Task: estimate the rev-vdW-DF2 result for the band of the O-H stretch of hydrogen-bonded OH bonded to two Hf (the lower in wavenumber of 2 such; one mode per cell) at the reacting site after the step O-H* + O-HfCl3* → (O)2HfCl2* + HCl (earlier: HfCl4 binds at O-H and loses Cl as HCl; one surface proton had also moved) on hydroxylated monoclinic HfO2(001), with 7.6 bridging OH per nm² (1.1 nm² cell) (remark: such values missed their lab check in r2SCAN+rVV10; the product may have lower forms).
Answer: harmonic wavenumber 2865 cm-1